Computed values

Formula	Symmetry	System	Functional	Quadrupole coupling eQVzz/h of ²⁷Al [MHz]	Net spin on the atom (in its Voronoi cell) [electrons]
alpha-Al2O3	R-3c	Bi on Al's site, charge +1, spin 1/2, about C3 symmetry, nucleus: Al with 6 O at 1.82 to 2.00 Å, 3.43 Å from the atom with the most spin, mean of 3 alike	DD-PBE0 on HSE06 geometries	-4.70	-0.001